With DFT-LDA, we obtain for L12 TaIr3 (remark: doubtful: it includes the strain energy of another functional's geometry) a formation energy of -0.70 eV/atom.

With GGA-PBEsol, we obtain for BaEuCu2Ga4 (space group Amm2) a magnetic moment of 0.87 μB/atom.

Calculations on Y3Zn2Si4 (space group C2/m) with PET-OMat-S (machine-learned potential) yield a formation energy of -0.67 eV/atom.

Calculations on W3Mo2Ni(110) (space group Amm2) (slab thickness = 7.8 Å) with HSE yield a work function of 4.25 eV.

Calculations on a neutral Ni vacancy in NiAlSn (space group F-43m) (24-atom cell) with SCAN+rVV10 yield a density of states within about 0.4 eV of the Fermi level of 0.334 states/eV per atom.

Calculations on Ta2V3W (space group R-3m) with LDA+U (remark: doubtful: the average over energy may be far from the value at the Fermi level itself, and can even change the other way) yield a density of states within about 0.4 eV of the Fermi level of 0.763 states/eV per atom.

Calculations on ZrCr6P4 (space group P-6m2) with GGA-PBEsol yield a volume of 12.2 Å³/atom.

Calculations on a 2D sheet of MnSnS4 (space group P2/m) (3 ML) with PBEsol+DMFT yield a largest lasting moment of a d shell in the paramagnet of 3.129 μB and a largest instantaneous moment of a d shell of 3.366 μB.

With vdW-DF2, we obtain for La2Lu4IrTe2 (space group Amm2) a density of states within about 0.4 eV of the Fermi level of 0.954 states/eV per atom.

With SevenNet-0+D3(BJ) (machine-learned potential), we obtain for CaBi2S4 (space group R-3m) a shear modulus (Hill average) of 19.24 GPa, a Young's modulus (Hill average) of 50.42 GPa, an elastic constant C11 of 81.72 GPa, an elastic constant C12 of 32.74 GPa, an elastic constant C13 of 30.62 GPa and an elastic constant C33 of 55.08 GPa.

With HISS+SOC, we obtain for BTO(110) (space group C2/c) (slab thickness = 15.1 Å) an ionization potential of 7.06 eV.

Calculations on a sheet of InGeS3 (space group C2/m) (1 layer) with r²SCAN+D3(BJ) yield a formation energy of -0.52 eV/atom.